crystal & case & theory & remark & height of its centre of mass above the sheet's mid-plane [Å] & centre-of-mass distance from the centre of the defect measured parallel to the sheet [Å] & acute angle between the molecule's axis and the sheet's normal [°] & q_Bader(molecule) [e] & smallest separation between nitrogen in the molecule and molybdenum in the sheet [Å] & smallest separation between nitrogen in the molecule and sulfur in the sheet [Å] \\
\hline
one N2 molecule on free-standing monolayer 1H-MoS2 with a vacancy of one Mo and three of its S neighbours (cut from the upper face) & in the upper-side physisorption well & r2SCAN+rVV10 & the defect has reconstructed, with an atom moved to another site & 3.72 & 1.51 & 24 & -0.01 & 3.91 & 3.57 \\